I41md NbAs(001) on I4/mcm W5Si3(100) by r2SCAN+rVV10 (remark: the work of separation and contact potential missed their lab checks) -> work of separation per unit area 2.49 J/m^2, contact potential difference Φ(NbAs) − Φ(W$_5$Si$_3$) 0.06 eV
niocalite (Ca$_7$FNbO$_{17}$Si$_4$), $\mathrm{Va_{O}}$ center, at (0.64, 0.27, 0.18), Wyckoff 2a by DD-RSH-CAM (remark: further charges may be stable) -> (+1/0) charge transition level below the CBM 2.36 eV
Li$_5$O$_5$Ta (C2/m, #12), $\mathrm{N_{O}}$ center, Wyckoff 2d, x = 0, y = 0.5, z = 0.5, most favourable chemical potentials for this defect by r2SCAN with HSE06 band edges -> defect formation energy E^f for a mid-gap Fermi level 1.05 eV
Ga$_2$IrLaPd (P4/nmm, #129) by r²SCAN -> Ir-site V$_{zz}$ -8.02 ×10²¹ V/m², asymmetry parameter η of the Ir EFG tensor 0.00